rev-vdW-DF2 run on Cl-terminated Si(111) (one Cl per surface Si atom), band of the Si-Cl stretch of Cl bonded to Si (mixed with the motion of the slab's own bonds; one mode per cell), 1.2 nm² surface cell finished: harmonic frequency = 561 cm-1
DFT-PBEsol run on α-cristobalite SiO2(101) with 4.9 single silanols per nm², band of the Si-O stretch of OH bonded to Si (mixed with the motion of the slab's own bonds; the lower in wavenumber of 2 such; one mode per cell) at the reacting site after the step O-H* + SiPh(OMe)3 → O-SiPh(OMe)2* + MeOH, 1.6 nm² cell (remark: such values missed their lab check in r2SCAN+rVV10; the product may have lower forms) finished: harmonic frequency = 941 cm-1
r2SCAN+rVV10 run on 4H-SiC(0001), with one OH on each top Si atom, band of the symmetric C-H stretch of CH3 bonded to Si (3 modes per cell) at the reacting site after the step O-H* + SiMe3(NMe2) → O-SiMe3* + HNMe2, 1.0 nm² cell (remark: an idealized termination; the product may have lower forms) finished: intensity-weighted band centre (harmonic) = 3019 cm-1, anharmonic wavenumber estimated from a Morse potential = 2891 cm-1, harmonic wavenumber after deuteration (H → D) = 2171 cm-1
HSE06-D3(BJ) run on AlN(10-10), with one NH2 on each top Al and one H on each top N, band of the bend of NH bonded to three Al (the 2nd highest in wavenumber of 3 such; one mode per cell) at the reacting site after the step N-H* + HfCl4 → N-HfCl3* + HCl, 0.9 nm² cell (remark: the product may have lower forms) finished: harmonic frequency = 1019 cm-1
HSE06 at r2SCAN's lattice run on beta-silicon nitride (P63/m, No. 176), H_i-Ti_Si, charge +1, C1 symmetry, local vibrational mode: the 3rd highest of 4, a bend or wag of H across its bond to N finished: harmonic vibrational frequency = 1235 cm-1
PBEsol at r2SCAN's lattice run on alpha-alumina (R-3c, No. 167), Ge_Al-C_Al, charge +2, C3 symmetry, local vibrational mode: the 2nd highest of 2, mostly of atoms other than the defect's C (remark: its lab check passed, but had no case like this) finished: harmonic vibrational frequency = 1030 cm-1
rev-vdW-DF2 run on hydroxylated monoclinic HfO2(-111), with 2.3 terminal OH and 2.3 bridging OH per nm², band of the antisymmetric W-F stretch of F bonded to W (one mode per cell) at the reacting site after the step O-H* + WF6 → O-WF5* + HF, 1.3 nm² cell (remark: such values missed their lab check in r2SCAN+rVV10; the product may have lower forms) finished: harmonic frequency = 629 cm-1
r2SCAN+rVV10 run on fluorinated rutile SnO2(110), with 4.7 terminal F and 4.7 bridging F per nm², band of the skeletal bend at Sn bonded to two F and four O (mixed with the symmetric Sn-F stretch of F bonded to two Sn; 2 modes per cell), 1.3 nm² cell (remark: such values missed their lab check in r2SCAN+rVV10) finished: intensity-weighted band centre (harmonic) = 458 cm-1